| compound | space group | theory | result |
|---|---|---|---|
| TaMoC | #156 | r2SCAN meta-GGA | principal component of the electric field gradient at the tantalum site -6.08 ×10²¹ V/m²; EFG asymmetry (Ta) 0.00; absolute value of the nuclear quadrupole coupling constant of tantalum 466 MHz; maximum tantalum nuclear quadrupole resonance (NQR) frequency 99.8 MHz; principal component of the electric field gradient at the molybdenum site -6.88 ×10²¹ V/m²; EFG asymmetry (Mo) 0.00 |
| CaBiO(CO3)F | #54 | r2SCAN meta-GGA | principal component of the electric field gradient at the calcium site -0.82 ×10²¹ V/m²; EFG asymmetry (Ca) 0.06; absolute value of the nuclear quadrupole coupling constant of calcium 0.812 MHz; maximum calcium nuclear quadrupole resonance (NQR) frequency 0.174 MHz; principal component of the electric field gradient at the bismuth site -27.9 ×10²¹ V/m²; EFG asymmetry (Bi) 0.15 |